Ti₄CrGa₃ (I4/mmm, no. 139) by AM05 (remark: doubtful: it includes the strain energy of another functional's geometry) => ΔH_f -0.38 eV per atom
SrNbIr₂Al (I-4m2, no. 119), W_{Nb}, 1/5 substitution by r2SCAN meta-GGA => DOS near E_F (about ±0.4 eV) 0.764 states/eV per atom
Nb3Ir (Pm-3n), Sn substituting for Ir, 1 in 8 by HSE06 hybrid DFT => ΔE_sub 1.90 eV
Mg2Ir3Zn3 (Amm2), (010) surface, 11.8 Å film by r2SCAN+SOC (remark: doubtful: it includes the strain energy of another functional's geometry) => surface formation energy 1.55 J/m²
Pt4SeS7 (Pm) by HSE06+D3 => enthalpy of mixing ΔH_mix from the R-3m end members PtS₂ and PtSe₂ 3.946 meV/atom
BaMnN₃, slab cut parallel to the (100) plane, ~8 Å thick, indexed on the ordered crystal's axes, outermost Mn replaced by Tc by HISS => DOS near E_F (about ±0.2 eV) 0.279 states/eV per atom
CrGa₃ (P4₂/mnm, no. 136), neutral V_{Ga} (2-fold site), Ga-rich limit, 32-atom supercell by WC (remark: doubtful: it includes the strain energy of another functional's geometry) => energy of formation 2.42 eV
ZrSnS₃Se (Pmn2₁, no. 31) by HSE06+D3(BJ) => calculated widest DOS gap near the Fermi level E_F 0.795 eV, calculated gap between the highest occupied and lowest unoccupied levels 0.795 eV
Pb₃S₂Se (010) (C2/c, no. 15), 19.0 Å slab by DFT (PBEsol) (remark: doubtful: the gap is so narrow that the bands may be crossed or inverted) => calculated electronic band gap 0.07 eV
Ti₂ZrMoC₄ (R3m, no. 160), Lu_{Zr}, 1/4 substitution by HSE06 hybrid DFT => DOS near E_F (about ±0.4 eV) 0.173 states/eV per atom
CrPt5 (Cmmm) by r2SCAN meta-GGA => DOS near E_F (about ±0.2 eV) 1.255 states/eV per atom, spin polarization near E_F 39.13 %, largest atomic spin magnetic moment 3.107 μ_B
VPdTe₄ (Cm, no. 8), two-dimensional structure, 1 monolayer by r2SCAN+D3(BJ) (remark: doubtful) => E_vac − E_F 4.72 eV